formula, case, functional, remark, result
the reaction RuCl2(CO)3* → RuCl2(CO)2* + CO* on Al/Ru-terminated RuAl(110), -, optB88-vdW//rev-vdW-DF2, "the same calculation in rev-vdW-DF2 missed its lab check; the barrier may be too low, as DFT didn't follow the whole path; it probably has a faster way to split", activation barrier from the adsorbed reactant 0.28 eV; energy of the transition state relative to the gas-phase reactant -4.38 eV
decomposition of surface-bound HCHO to surface-bound CH2 and O on Ru(0001) already carrying 11.8 O adatoms per nm², 1.02 nm² cell, r²SCAN+rVV10//rev-vdW-DF2, "the same calculation in rev-vdW-DF2 missed its lab check on clean surfaces' barriers; the barrier may be too high, as the path starts above the reactants' lowest state; the layer rearranges into a higher form than its reference, and a lower one may exist", "activation barrier from the adsorbed reactant 1.32 eV; reverse activation barrier from the separately adsorbed products 1.36 eV; energy of the transition state relative to the gas-phase reactant 0.54 eV; energy of the transition state less that on the clean surface, both relative to the gas 1.26 eV"
reaction Ir(MeCp)(chd)* → Ir(MeCp)* + chd* on Ir(211) precovered with 1.6 (MeCp) per nm², "1.82 nm² cell, chd: 1,3-cyclohexadiene", r²SCAN+rVV10//rev-vdW-DF2, "the same calculation in rev-vdW-DF2 missed its lab check on clean surfaces' barriers; an adsorbate's ring lies on the surface, and has nearly left its metal", activation barrier from the adsorbed reactant 1.31 eV
reaction MoCp(CO)2(NO)* → Mo(cyclo[CCHCHCHCH])(CO)2(NO)* + H* on Mo(110) precovered with 9.1 CO per nm², 1.75 nm² cell, rev-vdW-DF2, "this method missed its lab check on clean surfaces' barriers; an adsorbed state may be short-lived; the barrier may be too high, as the path starts above the reactants' lowest state; the layer rearranges into a higher form than its reference, and a lower one may exist", activation barrier from the adsorbed reactant 2.71 eV
reaction Cu(P(CH3)3)(Cp)* → Cu(P(CH3)3)* + (Cp)* on Al-terminated θ-CuAl2(001) precovered with 2.7 CH3CH(CH2)CH3 per nm², 1.83 nm² cell, rev-vdW-DF2, "this method missed its lab check on clean surfaces' barriers; the surface itself rearranges; a bond is so stretched that an adsorbate may be little more than its pieces; the layer rearranges into a higher form than its reference, and a lower one may exist; the saddle has no imaginary mode on a rigid slab; the search may have missed a lower arrangement of the layer", activation barrier from the adsorbed reactant 0.17 eV
the reaction CoCl2* → CoCl* + Cl* on Al/Co-terminated CoAl(110) precovered with 6.6 CH3 per nm², 0.91 nm² cell, rev-vdW-DF2, "this method missed its lab check on clean surfaces' barriers; the layer rearranges into a higher form than its reference, and a lower one may exist", activation barrier from the adsorbed reactant 0.65 eV
dissociation of adsorbed CH3CHCH2N(CH3)CH3 into adsorbed CH3CHCHN(CH3)CH3 and H on Ni/Si-terminated NiSi(010) (b < a < c setting), -, optB88-vdW//rev-vdW-DF2, the same calculation in rev-vdW-DF2 missed its lab check; a much lower path may exist, activation barrier from the adsorbed reactant 1.22 eV
"formation of Rh(1,5-COD)* and cyclo[CCHCHCHCH]* from Rh(cyclo[CCHCHCHCH])(1,5-COD)* on Rh(100)", "cod: 1,5-cyclooctadiene", optB88-vdW//rev-vdW-DF2, "the same calculation in rev-vdW-DF2 missed its lab check; an adsorbate's ring lies on the surface, and has nearly left its metal", activation barrier from the adsorbed reactant 0.56 eV
*CH3CNC(CH2)CH2 → *CH2C(CH2)NCCH2 + *H on the Co/Si-terminated CoSi2(110) facet, -, RPBE//rev-vdW-DF2, the surface itself rearranges, activation barrier from the adsorbed reactant 0.80 eV
reaction Mo(N(CH3)2)4* → Mo(N(CH3)2)3* + N(CH3)2* on Mo/Si-terminated tetragonal MoSi2(110), -, optB88-vdW//rev-vdW-DF2, the same calculation in rev-vdW-DF2 missed its lab check, activation barrier from the adsorbed reactant 1.01 eV; energy of the transition state relative to the gas-phase reactant -3.07 eV
the reaction Al(CH3)2Cl* → Al(CH3)2* + Cl* on Al/Ni-terminated NiAl(110) precovered with 3.7 (Cp) per nm², 1.64 nm² cell, optB88-vdW//rev-vdW-DF2, "the same calculation in rev-vdW-DF2 missed its lab check on clean surfaces' barriers; only an estimate, as no saddle converged", activation barrier from the adsorbed reactant 0.94 eV; energy of the transition state relative to the gas-phase reactant 0.08 eV
reaction Cu(C2H5)* → Cu* + C2H5* on Al/Cu-terminated η2-CuAl(001) (axes b < c < a), -, r²SCAN+rVV10//rev-vdW-DF2, the same calculation in rev-vdW-DF2 missed its lab check, activation barrier from the adsorbed reactant 0.78 eV
the reaction Si3H8* → SiH3SiHSiH3* + H* on Si-terminated C54-TiSi2(111) precovered with 10.3 CH3 per nm², 1.36 nm² cell, optB88-vdW//rev-vdW-DF2, "the same calculation in rev-vdW-DF2 missed its lab check on clean surfaces' barriers; the surface itself rearranges; it may split as it lands; the layer has a lower arrangement that the search missed; the layer rearranges into a lower form than its reference; may include a further rebuilding of the surface; the barrier may be too low, as DFT didn't follow the whole path", activation barrier from the adsorbed reactant 1.78 eV
cleavage of Al(CH3)BrCl* into Al(CH3)Cl* + Br* on a D0₂₃ ZrAl3(110) slab terminated by Al, -, rev-vdW-DF2, this method missed its lab check, activation barrier from the adsorbed reactant 0.05 eV; energy of the transition state relative to the gas-phase reactant -1.94 eV
the reaction AlH3(N(CH3)3)* → AlH2(N(CH3)3)* + H* on Al/Sc-terminated Al3Sc(111) precovered with 5.2 I per nm², 1.16 nm² cell, optB88-vdW//rev-vdW-DF2, "the same calculation in rev-vdW-DF2 missed its lab check on clean surfaces' barriers; the layer rearranges into a higher form than its reference, and a lower one may exist", activation barrier from the adsorbed reactant 0.16 eV
elementary step SiH2* + * → SiH* + H* on Pt(111), -, r²SCAN+rVV10//rev-vdW-DF2, the same calculation in rev-vdW-DF2 missed its lab check; the saddle is mainly another motion than the bond's breaking; the top lies below the separated reactants or products, activation barrier from the adsorbed reactant -0.01 eV
"SiH4* → SiH3* + H* on Cl-precovered, Si-terminated tetragonal WSi2(112) (8.0 Cl/nm²)", 1.24 nm² cell, rev-vdW-DF2, this method missed its lab check on clean surfaces' barriers; the surface itself rearranges; the layer rearranges into a lower form than its reference; the layer has a lower arrangement that the search missed; counts from the reactant's rearranged layer; may include a further rebuilding of the surface, activation barrier from the adsorbed reactant 1.68 eV
reaction Mo((CH3)3CN)2(NH3)* → Mo((CH3)3CNH)((CH3)3CN)(NH2)* on Mo/N-terminated β-Mo2N(001), -, RPBE//rev-vdW-DF2, the program warned about an electronic state, activation barrier from the adsorbed reactant 1.03 eV